{"formula": "lone Ru adatom on two epitaxial Pd monolayers strained to the in-plane lattice of the underlying Mo(110)", "xc": "r²SCAN+rVV10", "remark": "not checked against measurements; the adatom is metastable, as it's lower once it enters or rearranges the surface; the adatom is partly embedded, or the surface buckles under it; probably depends on the cell's size; the added element's arrangement is assumed", "E_a for hopping along the fast-diffusion direction [eV]": 0.781, "energy barrier for the exchange mechanism with a surface atom [eV]": 0.701}
{"formula": "HfO2 on GaN(0001)", "case": "N atom (bonded to 4 Ga at 1.93 to 1.95 Å; 6.2 Å into the GaN from the interface at the N face (000-1) of GaN) in a stack", "xc": "HSE06", "remark": "one small model of the interface", "ground-state IAO charge of N [e]": -0.86}
{"formula": "V_O defect in the interface region of a-SiO2 on a-InGaZnO4, interface model 2", "case": "3.2 Å into the amorphous InGaZnO4 from interface 1, at a site bonded to 2 Ga + 1 Zn", "xc": "HSE06", "remark": "one site in one model", "total spin moment in charge state 0 [μ_B]": 0.00, "shortest Ga-Zn distance across the vacancy in charge state 0 [Å]": 2.50}
{"formula": "cubic Sc2O3", "sg": "Ia-3", "case": "interstitial Cl", "xc": "r2SCAN", "QTAIM charge of the Cl atom with the defect in the +3 charge state [e]": 0.75, "QTAIM charge of the Cl atom with the defect in the +1 charge state [e]": 0.06, "QTAIM charge of the Cl atom with the defect in the -1 charge state [e]": -0.70}
{"formula": "isolated neutral V–Ba atom pair", "case": "lowest electronic state found, relative to the separate atoms", "xc": "scalar-relativistic ωB97M-V", "remark": "not checked against measurements", "interaction energy ΔE_int at 0.3 Å [eV]": 8044.6, "interaction energy ΔE_int at 0.35 Å [eV]": 5439.9, "interaction energy ΔE_int at 0.4 Å [eV]": 3839.9, "interaction energy ΔE_int at 0.45 Å [eV]": 2776.7, "interaction energy ΔE_int at 0.5 Å [eV]": 2009.4, "interaction energy ΔE_int at 0.6 Å [eV]": 1088.2}
{"formula": "HfZrO4", "sg": "#65", "case": "Er-on-Zr substitution, with the pure elements as reservoirs", "xc": "r²SCAN with HSE06 band edges", "remark": "the guest's 4f shell is frozen; not checked against measurements", "defect formation energy at mid-gap [eV]": 0.82, "most stable charge state with the Fermi level at midgap [e]": -1}
{"formula": "methyl-terminated OSG (SiCOH) with Me/Si ≈ 0.33 (Si30C10O55H30 cell)", "case": "one Xe atom, at one cell's lowest site, centred 3.25 Å from the nearest atom of the undisturbed glass, closest contact Xe to H 3.30 Å", "xc": "PBE0-D3(BJ) on r²SCAN+rVV10 geometries", "remark": "not checked against measurements; the glass is a bond-switching model", "ΔE_sol (free gas → dissolved state, negative if exothermic) [eV]": -0.39}
{"formula": "bare Si(100) in the p(2×2) buckled-dimer reconstruction", "case": "C atom (bonded to 2 H, N and C; one of 2 alike) of intact adsorbed SiH3(NEt2), coverage 0.85 per nm²", "xc": "r²SCAN ΔSCF on r²SCAN+rVV10 geometries", "remark": "its lab check passed, but had no case like this; at best metastable, as a reacted form is lower", "carbon 1s ionisation energy referred to the adsorbate-free surface's vacuum level after calibration against a single measured line [eV]": 290.97}